First-principles data

HSE06 hybrid DFT predicts that K$_2$TiS$_3$ [#15] has a theoretical band-gap energy of 2.16 eV. r2SCAN meta-GGA predicts that a (1 0 0)-oriented Sr$_4$Ca$_{11}$ZnO$_{16}$ surface [#139] has an E$_{surf}$ of 0.64 J/m2. r2SCAN meta-GGA gives yavapaiite-type BaTi(PO$_4$)$_2$ a G-modulus of 46 GPa and a Young's modulus of 113 GPa. RPBE predicts that BaAgBi [#194] has a RPBE ΔE$_{ads}$(*N) of 1.87 eV. r²SCAN+rVV10 predicts that Sr$_2$Pd$_2$Si [#15] has a volume per atom of 23.1 Å^3/atom. r2SCAN meta-GGA gives Y$_2$Zn$_3$ [#65] a G-modulus of 31 GPa and a Young's modulus of 80 GPa. r²SCAN for the defects, against the other code's G0W0 band edges gives Th2S3-type Ti$_2$O$_3$ a Fermi-level limit for hole doping measured upward from the one-shot GW valence band top of -1.24 eV and a depth of the n-type pinning level below the G₀W₀ quasiparticle CBM of -0.97 eV. r2SCAN meta-GGA predicts that the (11-21) surface of V2Ru3Be [P-3m1] has an electron work function of 4.05 eV.